{"compound": "orthorhombic cesium platinum telluride (Cs2Pt3Te4)", "space_group": "No. 69", "method": "HISS+SOC", "computed widest gap near the Fermi level [eV]": 2.086, "computed gap between filled and empty levels [eV]": 2.086}
{"compound": "ZrNi2Cu", "space_group": "I4/mmm", "method": "EAM (force field)", "shear modulus (Hill average) [GPa]": 37.13, "Young's modulus (Hill average) [GPa]": 101.3, "elastic constant C11 [GPa]": 146.8, "elastic constant C12 [GPa]": 92.98, "elastic constant C13 [GPa]": 129.1, "elastic constant C33 [GPa]": 180.2}
{"compound": "cubic Sc-Zn-Ga compound Sc2ZnGa", "space_group": "No. 225", "method": "r²SCAN", "computed band gap [eV]": 0.00}
{"compound": "tetragonal In2AgSbTe2", "space_group": "No. 119", "method": "r²SCAN", "lattice constant a [Å]": 4.591, "lattice constant c [Å]": 19.64, "density [g/cm³]": 5.731, "mean distance to the nearest neighbour [Å]": 2.807, "mean distance from Sb to its 4 nearest neighbours [Å]": 2.823}